## α-cristobalite SiO$_{2}$(101) surface with 4.9 single silanol groups per nm², surface O atom (bonded to H and Si, and to Ir of the adsorbate; level with the adsorbate-free surface's top heavy atom) beside the adsorbed product of the step O-H* + Ir(EtCp)(cod) → O-Ir(cod)* + EtCpH (cod = 1,5-cyclooctadiene), coverage 0.61 × 10¹⁴ cm⁻²
r2SCAN+rVV10 results
remark: the product may have lower forms
bond distance R(O–H): 0.96 angstrom
bond distance R(O–Si): 1.67 angstrom
bond length between surface O and adsorbate Ir: 2.24 angstrom